{"compound": "SiO2/Si(001) stack (structure 2)", "system": "Si atom (bonded to 1 O at 1.69 Å and 3 Si at 2.36 to 2.42 Å; 2.8 Å from the defect's centre; 2.6 Å into the Si from the interface) at a regular Si-Si bond with added Cl (charge -1; 1.1 Å into the Si from the interface) in a stack", "method": "PBEsol ΔSCF on HSE06 geometries", "remark": "atoms' shifts narrowly missed their lab check; one small model of the interface; the passivant doesn't stay bonded at the defect; the frozen core made Si's shifts 12% too large in test molecules", "Si 2p core-level shift relative to the same atom in the defect-free structure [eV]": -0.33, "contribution of initial-state effects to the silicon 2p XPS shift compared with the same atom without the defect [eV]": -0.36, "final-state term of ΔEB(Si 2p) relative to the same atom in the defect-free model [eV]": 0.03}